Simulation summary

## Pd<sub>3</sub>Au (I4/mmm)
PBEsol+DMFT results
max. long-lived d moment (PM state): 0.114 μB
max. instantaneous d moment: 0.694 μB
mass enhancement m*/m: 1.201

## ordered Be<sub>2</sub>Zr<sub>0.5</sub>Ti<sub>0.5</sub> (Immm)
PBEsol+DMFT results
max. long-lived d moment (PM state): 0.220 μB
max. instantaneous d moment: 1.721 μB
mass enhancement m*/m: 1.104

## CrB-type VB
PBEsol+DMFT results
max. long-lived d moment (PM state): 0.055 μB
max. instantaneous d moment: 1.764 μB
mass enhancement m*/m: 1.178

## Sr<sub>2</sub>CuO<sub>3</sub> (Immm)
PBEsol+DMFT results
max. long-lived d moment (PM state): 0.138 μB
max. instantaneous d moment: 0.760 μB
mass enhancement m*/m: 1.609

## Ta4Nb3 (R-3m)
PBEsol+DMFT results
max. long-lived d moment (PM state): 0.133 μB
max. instantaneous d moment: 1.736 μB
mass enhancement m*/m: 1.055

## Ru<sub>6</sub>ZnGaSn<sub>4</sub> (P6/mmm)
PBEsol+DMFT results
max. long-lived d moment (PM state): 0.411 μB
max. instantaneous d moment: 1.535 μB
mass enhancement m*/m: 1.446

## V<sub>2</sub>O (P-3m1)
PBEsol+DMFT results
max. long-lived d moment (PM state): 0.297 μB
max. instantaneous d moment: 1.865 μB
mass enhancement m*/m: 1.486

## Mg<sub>2</sub>MnI<sub>6</sub> (C2/m), on the lattice of Mg2CaI6
PBEsol+DMFT results
max. long-lived d moment (PM state): 4.880 μB
max. instantaneous d moment: 4.892 μB

## MgScCoNi3 (R3m)
PBEsol+DMFT results
max. long-lived d moment (PM state): 0.600 μB
max. instantaneous d moment: 1.474 μB
mass enhancement m*/m: 1.671

## NiSnF<sub>6</sub> (R-3), at 5 GPa
PBEsol+DMFT results
max. long-lived d moment (PM state): 1.926 μB
max. instantaneous d moment: 1.945 μB

## Ir<sub>2</sub>Cu<sub>2</sub>Ni (R-3m)
PBEsol+DMFT results
max. long-lived d moment (PM state): 0.277 μB
max. instantaneous d moment: 1.017 μB
mass enhancement m*/m: 1.439

## TaVCo<sub>6</sub> (Cmmm)
PBEsol+DMFT results
max. long-lived d moment (PM state): 0.485 μB
max. instantaneous d moment: 1.875 μB
mass enhancement m*/m: 1.699

## ZrNiCdAl (P-6m2)
PBEsol+DMFT results
max. long-lived d moment (PM state): 0.046 μB
max. instantaneous d moment: 0.992 μB
mass enhancement m*/m: 1.103

## TiSi<sub>2</sub>C<sub>3</sub> (P3m1), on the lattice of TaSi2C3
PBEsol+DMFT results
max. long-lived d moment (PM state): 0.000 μB
max. instantaneous d moment: 1.460 μB

## HfZr2NbN4 (Pmmm)
PBEsol+DMFT results
max. long-lived d moment (PM state): 0.131 μB
max. instantaneous d moment: 1.615 μB
mass enhancement m*/m: 1.056

## Ti2PS2 (C2/m)
PBEsol+DMFT results
max. long-lived d moment (PM state): 0.089 μB
max. instantaneous d moment: 1.532 μB
mass enhancement m*/m: 1.129

## CoGe2Al6 (P-62m)
PBEsol+DMFT results
max. long-lived d moment (PM state): 0.000 μB
max. instantaneous d moment: 1.305 μB
mass enhancement m*/m: 1.039

## K<sub>2</sub>CoF<sub>2</sub>Br<sub>2</sub> (C2/m)
PBEsol+DMFT results
max. long-lived d moment (PM state): 2.950 μB
max. instantaneous d moment: 2.964 μB

## Cu<sub>2</sub>MoBr<sub>6</sub> (R-3)
PBEsol+DMFT results
max. long-lived d moment (PM state): 2.719 μB
max. instantaneous d moment: 2.974 μB

## VTe<sub>2</sub> (R3m), on the lattice of TaTe2
PBEsol+DMFT results
max. long-lived d moment (PM state): 0.854 μB
max. instantaneous d moment: 2.035 μB
mass enhancement m*/m: 1.892

## Ta<sub>2</sub>VC (P6<sub>3</sub>/mmc)
PBEsol+DMFT results
max. long-lived d moment (PM state): 0.879 μB
max. instantaneous d moment: 2.120 μB
mass enhancement m*/m: 1.511

## NbZn (P21/m), on the lattice of MoZn
PBEsol+DMFT results
max. long-lived d moment (PM state): 0.142 μB
max. instantaneous d moment: 1.749 μB
mass enhancement m*/m: 1.099

## Nb<sub>6</sub>RhNi (Pm-3)
PBEsol+DMFT results
max. long-lived d moment (PM state): 0.120 μB
max. instantaneous d moment: 1.739 μB
mass enhancement m*/m: 1.210

## TiV<sub>2</sub>C<sub>2</sub> (C2/m)
PBEsol+DMFT results
max. long-lived d moment (PM state): 0.115 μB
max. instantaneous d moment: 1.750 μB
mass enhancement m*/m: 1.183